Computed values

Within rev-vdW-DF2, the band of the rock of CH3 bonded to Si (mixed with the antisymmetric Si-C stretch of CH3 bonded to Si; motion of the slab's own bonds; the 3rd highest in wavenumber of 3 such; 2 modes per cell) at the reacting site after the step O-H* + SiMe3(NMe2) → O-SiMe3* + HNMe2 on α-quartz SiO2(10-10) with 7.6 vicinal silanols per nm² (1.3 nm² cell) (remark: such values missed their lab check in r2SCAN+rVV10; the product may have lower forms; less sure, as it couples to atoms that were held) is found to have a harmonic wavenumber (intensity-weighted mean) of 673 cm-1.